First-principles data

With r²SCAN+rVV10, we obtain for the etch step (*O)3Si(OSi(CH3)3) + HF(g) + NH3(g) → (*O)2SiF(OSi(CH3)3) + *OH + NH3(g) (HF breaking the Si-O back bond, with NH3 as the proton's relay) on a-SiO2 slab with a trimethylsilyloxy surface density of 2.1/nm² and a surface OH density of 2.1/nm² (Si site with initial Si-O bond lengths of 1.59, 1.61, 1.65 and 1.65 Å, cleavage of the 1.61 Å bond, 1.45 nm² surface cell) (remark: not checked against measurements; one patch of a glass that a learned potential made; one site of one small amorphous model) a co-adsorption energy of both molecules before reaction (negative if bound) of -1.55 eV, a reaction energy (from the separated reactants to the separated products) of -0.25 eV, a reaction energy (from the separated reactants to the separated products, at the best site found) of -1.53 eV and a reaction energy (from the separated reactants to the adsorbed products, before desorption) of -0.90 eV.